Calculated properties

Formula  Symmetry  System  Functional  Remark  Result
CuAl2 (copper dialuminide)  I4/mcm  molybdenum on the aluminum site, chemical potentials bounded by the elemental phases or spontaneous vacancy formation, competing compounds not considered  PBEsol on r²SCAN geometries  not checked against measurements  solution energy (Cu-rich, Mo from bulk Mo) 0.61 eV; solution energy (Al-rich, Mo from bulk Mo) 0.87 eV
an extra Co atom in organosilicate glass (SiCOH) with two methyl groups to three Si  -  charge 0, mean over cells' lowest sites  HSE06 on r²SCAN geometries  not checked against measurements; the glass is a bond-switching model  solution energy (against a free Co atom) -0.63 eV
a-HfSiO4  -  one triplet O2 molecule, most stable location in one simulation box, center-to-nearest-atom distance in undisturbed glass: 3.1 Å, shortest contact: O···Hf 2.78 Å  r²SCAN+rVV10  not checked against measurements; a learned potential made the glass; bonds of the glass change; the search can miss sites where the gas takes an electron or reacts  solution energy (from the free gas, negative if bound) -0.41 eV; zero-point correction to the solution energy 0.02 eV
IrO2 (iridium(IV) oxide)  P4_2/mnm  one F atom captured by the O monovacancy, F with 3 Ir and 1 O neighbors, including O vacancy formation, chemical potentials from gaseous F2 for F and the pure element for O  RPBE on rescaled r²SCAN geometries  not checked against measurements  solution energy (without zero-point energy) 0.21 eV; solution energy (with zero-point energy from r2SCAN) 0.25 eV
borophosphosilicate glass with three B and two P to 14 Si (modelled as Si28B6P4O75)  -  one CH4 molecule, at one cell's lowest site, centred 2.91 Å from the nearest atom of the undisturbed glass, closest contact H to O 2.40 Å  r²SCAN+rVV10  not checked against measurements; the glass is a bond-switching model  solution energy (from the free gas, negative if bound) -0.29 eV; zero-point correction to the solution energy 0.04 eV
interstitial In in low-density vitreous SiO2  -  in charge state +2, EF = (E_VBM + E_CBM)/2, averaged over the most favourable site per cell  HSE06 on r²SCAN geometries  not checked against measurements; the glass is a bond-switching model  solution energy (against a free In atom) 1.48 eV
TaN (tantalum(III) nitride)  P-6m2  silicon on the nitrogen site  r2SCAN  not checked against measurements; may not be converged with the cell's size  solution energy (against bulk Si and N2) 6.22 eV
hydrogenated amorphous silicon carbonitride (SiCN:H) with 21% H (modelled as Si46N32C26H28)  -  one triplet O2 molecule, at one cell's lowest site, centred 2.54 Å from the nearest atom of the undisturbed glass, closest contact O to H 2.47 Å  PBE0-D3(BJ) on r²SCAN+rVV10 geometries  not checked against measurements; the glass is a bond-switching model; the search can miss sites where the gas takes an electron or reacts; for the intact gas, which may also react with the glass  solution energy (from the free gas, negative if bound) -0.24 eV
a-Si2N2O  -  one triplet O2 molecule, site of lowest insertion energy in one supercell, nearest atom of the unperturbed glass 2.31 Å from its center, tightest contact O–O 2.48 Å  r²SCAN on r²SCAN+rVV10 geometries  not checked against measurements; a learned potential made the glass; the search can miss sites where the gas takes an electron or reacts  solution energy (from the free gas, negative if bound) 0.77 eV
Ta2N (tantalum heminitride)  P-31m  interstitial copper atom  optB86b-vdW on r²SCAN geometries  not checked against measurements  solution energy (against bulk Cu) 4.21 eV
an extra Rh atom in hydrogenated amorphous silicon carbonitride (SiCN:H) with 39% H  -  charge +3, Fermi level at mid-gap, mean over cells' lowest sites  r²SCAN+rVV10 on r²SCAN geometries  not checked against measurements; the glass is a bond-switching model  solution energy (against bulk Rh) 7.08 eV; solution energy (against a free Rh atom) 1.29 eV
Si27C18O45H54 supercell representing low-k OSG (SiCOH) with 2 terminal methyls per 3 Si  -  one Ar atom, most stable location in one simulation box, center-to-nearest-atom distance in undisturbed glass: 2.9 Å, shortest contact: Ar···H 3.01 Å  rev-vdW-DF2 on r²SCAN+rVV10 geometries  not checked against measurements; the glass is a bond-switching model  solution energy (from the free gas, negative if bound) -0.18 eV
an extra Zn atom in amorphous Al2O3  -  charge +2, Fermi level at mid-gap, mean over cells' lowest sites  r2SCAN  not checked against measurements; a learned potential made the glass  solution energy (against bulk Zn) 0.68 eV; solution energy (against a free Zn atom) -0.79 eV
single interstitial Pb atom in a-Al2O3  -  q = 0, ensemble mean over amorphous models, lowest-energy site in each  r²SCAN+rVV10 on r²SCAN geometries  not checked against measurements; a learned potential made the glass; charge or spin leaves the guest in some cells  solution energy (against bulk Pb) 2.99 eV; solution energy (against a free Pb atom) -0.11 eV
PtAl2  Fm-3m  Cl trapped at a vacancy of Pt, Cl next to 8 Al, including the vacancy's formation, Cl taken from Cl2 gas, removed Pt referred to the pure element  r2SCAN  not checked against measurements  solution energy (without zero-point energy) 2.08 eV; solution energy (with zero-point energy) 2.08 eV
HfN (hafnium(III) nitride)  Fm-3m  cobalt on the nitrogen site  optB86b-vdW on r²SCAN geometries  not checked against measurements  solution energy (against bulk Co and N2) 5.16 eV